{"formula": "C7H8N4S", "sg": "No. 4", "xc": "r2SCAN+rVV10 shifted to the HSE06 gap", "RI (long-wavelength limit)": 1.87, "electronic contribution to the dielectric constant": 3.48, "index of refraction n for 589 nm light": 1.94, "Δn(λ → ∞)": 0.335, "589 nm birefringence": 0.405, "V-number": 14}
{"formula": "Ni6PdO8", "sg": "No. 225", "xc": "r2SCAN+U shifted to the HSE06 gap", "RI (long-wavelength limit)": 2.31, "electronic contribution to the dielectric constant": 5.31, "index of refraction n for 589 nm light": 2.41, "V-number": 17, "direct absorption onset at α = 1 μm⁻¹ [eV]": 3.70, "theoretical offset of the absorption onset above the band gap [eV]": 0.49}
{"formula": "Th2N2Po", "sg": "No. 139", "xc": "r2SCAN shifted to the HSE06 gap with spin–orbit coupling", "RI (long-wavelength limit)": 3.08, "electronic contribution to the dielectric constant": 9.50, "index of refraction n for 589 nm light": 3.53, "Δn(λ → ∞)": 0.275, "589 nm birefringence": 0.401, "direct absorption onset at α = 1 μm⁻¹ [eV]": 1.51}
{"formula": "Tm(SO4)(OH)", "sg": "P21/c", "xc": "r2SCAN shifted to the HSE06 gap", "RI (long-wavelength limit)": 1.70, "electronic contribution to the dielectric constant": 2.89, "index of refraction n for 589 nm light": 1.71, "Δn(λ → ∞)": 0.011, "589 nm birefringence": 0.012, "V-number": 77}
{"formula": "Bi4O3(BO3)2", "sg": "No. 14", "xc": "r2SCAN shifted to the HSE06 gap", "RI (long-wavelength limit)": 2.20, "electronic contribution to the dielectric constant": 4.84, "index of refraction n for 589 nm light": 2.27, "Δn(λ → ∞)": 0.035, "589 nm birefringence": 0.039, "V-number": 24}
{"formula": "C12H13NO", "sg": "No. 4", "xc": "r2SCAN+rVV10 shifted to the HSE06 gap", "RI (long-wavelength limit)": 1.84, "electronic contribution to the dielectric constant": 3.38, "index of refraction n for 589 nm light": 1.94, "Δn(λ → ∞)": 0.359, "589 nm birefringence": 0.444, "V-number": 7.8}
{"formula": "Tl2HI2", "sg": "C2/m", "xc": "r2SCAN+rVV10 shifted to the HSE06 gap", "RI (long-wavelength limit)": 2.41, "electronic contribution to the dielectric constant": 5.81, "index of refraction n for 589 nm light": 2.63, "Δn(λ → ∞)": 0.132, "589 nm birefringence": 0.177, "direct absorption onset at α = 1 μm⁻¹ [eV]": 2.69}
{"formula": "Ba2BN2Br", "sg": "No. 166", "xc": "r2SCAN+rVV10 shifted to the HSE06 gap", "RI (long-wavelength limit)": 1.89, "electronic contribution to the dielectric constant": 3.58, "index of refraction n for 589 nm light": 1.94, "Δn(λ → ∞)": 0.076, "589 nm birefringence": 0.087, "V-number": 26}
{"formula": "MgZn2As2", "sg": "No. 164", "xc": "r2SCAN shifted to the HSE06 gap", "RI (long-wavelength limit)": 3.45, "electronic contribution to the dielectric constant": 11.9, "index of refraction n for 589 nm light": 4.19, "Δn(λ → ∞)": 0.042, "589 nm birefringence": 0.039, "direct absorption onset at α = 1 μm⁻¹ [eV]": 1.83}
{"formula": "CsNaFe2Br8", "sg": "No. 2", "xc": "r2SCAN+U+rVV10 shifted to the HSE06 gap", "RI (long-wavelength limit)": 1.82, "electronic contribution to the dielectric constant": 3.32, "index of refraction n for 589 nm light": 1.92, "Δn(λ → ∞)": 0.031, "589 nm birefringence": 0.041, "V-number": 8.8}
{"formula": "NaH2I", "sg": "No. 59", "xc": "r2SCAN+rVV10 shifted to the HSE06 gap", "RI (long-wavelength limit)": 1.65, "electronic contribution to the dielectric constant": 2.72, "index of refraction n for 589 nm light": 1.69, "Δn(λ → ∞)": 0.063, "589 nm birefringence": 0.068, "V-number": 27}
{"formula": "Sr4LaFe4CrO15", "sg": "No. 8", "xc": "r2SCAN+U shifted to the HSE06 gap", "RI (long-wavelength limit)": 2.92, "electronic contribution to the dielectric constant": 8.53, "index of refraction n for 589 nm light": 3.14, "Δn(λ → ∞)": 0.411, "589 nm birefringence": 1.448, "direct absorption onset at α = 1 μm⁻¹ [eV]": 1.27}
{"formula": "GdSeBr", "sg": "Pmmn", "xc": "r2SCAN+rVV10 shifted to the HSE06 gap", "RI (long-wavelength limit)": 2.24, "electronic contribution to the dielectric constant": 5.02, "index of refraction n for 589 nm light": 2.37, "Δn(λ → ∞)": 0.187, "589 nm birefringence": 0.260, "V-number": 12}
{"formula": "K3BiNp2Se6", "sg": "No. 12", "xc": "r2SCAN+rVV10 shifted to the HSE06 gap", "RI (long-wavelength limit)": 2.44, "electronic contribution to the dielectric constant": 5.96, "index of refraction n for 589 nm light": 2.67, "Δn(λ → ∞)": 0.269, "589 nm birefringence": 0.474, "direct absorption onset at α = 1 μm⁻¹ [eV]": 2.50}
{"formula": "LiPaTiO5", "sg": "C2/c", "xc": "r2SCAN shifted to the HSE06 gap", "RI (long-wavelength limit)": 1.93, "electronic contribution to the dielectric constant": 3.73, "index of refraction n for 589 nm light": 1.97, "Δn(λ → ∞)": 0.082, "589 nm birefringence": 0.090, "V-number": 33}
{"formula": "C12H17OP", "sg": "No. 4", "xc": "r2SCAN+rVV10 shifted to the HSE06 gap", "RI (long-wavelength limit)": 1.70, "electronic contribution to the dielectric constant": 2.88, "index of refraction n for 589 nm light": 1.72, "Δn(λ → ∞)": 0.128, "589 nm birefringence": 0.145, "V-number": 35}
{"formula": "C7H6Cl2O3S", "sg": "No. 2", "xc": "r2SCAN+rVV10 shifted to the HSE06 gap", "RI (long-wavelength limit)": 1.71, "electronic contribution to the dielectric constant": 2.91, "index of refraction n for 589 nm light": 1.73, "Δn(λ → ∞)": 0.086, "589 nm birefringence": 0.092, "V-number": 40}
{"formula": "LiTbTe2", "sg": "No. 164", "xc": "r2SCAN+rVV10 shifted to the HSE06 gap", "RI (long-wavelength limit)": 2.85, "electronic contribution to the dielectric constant": 8.10, "index of refraction n for 589 nm light": 3.43, "Δn(λ → ∞)": 0.116, "589 nm birefringence": 0.311, "direct absorption onset at α = 1 μm⁻¹ [eV]": 2.30}
{"formula": "LiAgF2", "sg": "No. 12", "xc": "r2SCAN shifted to the HSE06 gap", "RI (long-wavelength limit)": 1.79, "electronic contribution to the dielectric constant": 3.21, "index of refraction n for 589 nm light": 1.83, "Δn(λ → ∞)": 0.107, "589 nm birefringence": 0.123, "V-number": 29}
{"formula": "Cs2ReClF5", "sg": "No. 107", "xc": "r2SCAN shifted to the HSE06 gap", "RI (long-wavelength limit)": 1.56, "electronic contribution to the dielectric constant": 2.44, "index of refraction n for 589 nm light": 1.58, "Δn(λ → ∞)": 0.052, "589 nm birefringence": 0.057, "V-number": 59}
{"formula": "ordered Hg0.75Zn0.25S", "sg": "No. 215", "xc": "r2SCAN+rVV10 shifted to the HSE06 gap", "RI (long-wavelength limit)": 2.75, "electronic contribution to the dielectric constant": 7.56, "index of refraction n for 589 nm light": 2.80, "direct absorption onset at α = 1 μm⁻¹ [eV]": 1.06, "theoretical offset of the absorption onset above the band gap [eV]": 0.01, "direct absorption onset at α = 10 μm⁻¹ [eV]": 2.33}
{"formula": "CaPbIn2O6", "sg": "No. 146", "xc": "r2SCAN shifted to the HSE06 gap", "RI (long-wavelength limit)": 2.08, "electronic contribution to the dielectric constant": 4.32, "index of refraction n for 589 nm light": 2.18, "Δn(λ → ∞)": 0.059, "589 nm birefringence": 0.064, "direct absorption onset at α = 1 μm⁻¹ [eV]": 2.81}
{"formula": "Bi2NiMnO6", "sg": "No. 15", "xc": "r2SCAN+U shifted to the HSE06 gap", "RI (long-wavelength limit)": 2.62, "electronic contribution to the dielectric constant": 6.86, "index of refraction n for 589 nm light": 2.82, "Δn(λ → ∞)": 0.052, "589 nm birefringence": 0.077, "direct absorption onset at α = 1 μm⁻¹ [eV]": 2.62}
{"formula": "C6H8Cl2CuN2", "sg": "C2/m", "xc": "r2SCAN+rVV10 shifted to the HSE06 gap", "RI (long-wavelength limit)": 1.81, "electronic contribution to the dielectric constant": 3.27, "index of refraction n for 589 nm light": 1.85, "Δn(λ → ∞)": 0.156, "589 nm birefringence": 0.175, "V-number": 22}
{"formula": "BaSrH2F6", "sg": "No. 15", "xc": "r2SCAN shifted to the HSE06 gap", "RI (long-wavelength limit)": 1.48, "electronic contribution to the dielectric constant": 2.20, "index of refraction n for 589 nm light": 1.49, "Δn(λ → ∞)": 0.028, "589 nm birefringence": 0.028, "V-number": 100}
{"formula": "Cs2NpI5Br", "sg": "I4mm", "xc": "r2SCAN+rVV10 shifted to the HSE06 gap", "RI (long-wavelength limit)": 2.01, "electronic contribution to the dielectric constant": 4.05, "index of refraction n for 589 nm light": 2.17, "Δn(λ → ∞)": 0.022, "589 nm birefringence": 0.025, "direct absorption onset at α = 1 μm⁻¹ [eV]": 2.28}
{"formula": "LiBi2RuO6", "sg": "No. 14", "xc": "r2SCAN shifted to the HSE06 gap", "RI (long-wavelength limit)": 2.92, "electronic contribution to the dielectric constant": 8.53, "index of refraction n for 589 nm light": 3.92, "Δn(λ → ∞)": 0.117, "589 nm birefringence": 0.594, "direct absorption onset at α = 1 μm⁻¹ [eV]": 1.59}
{"formula": "LiAg2RhBr6", "sg": "No. 146", "xc": "r2SCAN+rVV10 shifted to the HSE06 gap", "RI (long-wavelength limit)": 2.28, "electronic contribution to the dielectric constant": 5.21, "index of refraction n for 589 nm light": 2.57, "Δn(λ → ∞)": 0.024, "589 nm birefringence": 0.067, "direct absorption onset at α = 1 μm⁻¹ [eV]": 2.33}
{"formula": "Ba3Cr2ZrO9", "sg": "C2", "xc": "r2SCAN+U shifted to the HSE06 gap", "RI (long-wavelength limit)": 2.35, "electronic contribution to the dielectric constant": 5.52, "index of refraction n for 589 nm light": 2.59, "Δn(λ → ∞)": 0.198, "589 nm birefringence": 0.448, "direct absorption onset at α = 1 μm⁻¹ [eV]": 2.56}
{"formula": "CrSeCl", "sg": "No. 156", "xc": "r2SCAN+rVV10 shifted to the HSE06 gap", "RI (long-wavelength limit)": 2.48, "electronic contribution to the dielectric constant": 6.15, "index of refraction n for 589 nm light": 2.68, "Δn(λ → ∞)": 0.292, "589 nm birefringence": 0.368, "direct absorption onset at α = 1 μm⁻¹ [eV]": 2.96}
{"formula": "Na3La2PuTe6", "sg": "No. 12", "xc": "r2SCAN+rVV10 shifted to the HSE06 gap", "RI (long-wavelength limit)": 2.46, "electronic contribution to the dielectric constant": 6.07, "index of refraction n for 589 nm light": 2.69, "Δn(λ → ∞)": 0.155, "589 nm birefringence": 0.233, "direct absorption onset at α = 1 μm⁻¹ [eV]": 2.32}
{"formula": "MnPuCl6", "sg": "No. 12", "xc": "r2SCAN+U+rVV10 shifted to the HSE06 gap", "RI (long-wavelength limit)": 2.00, "electronic contribution to the dielectric constant": 3.98, "index of refraction n for 589 nm light": 2.22, "Δn(λ → ∞)": 0.289, "589 nm birefringence": 0.817, "direct absorption onset at α = 1 μm⁻¹ [eV]": 1.97}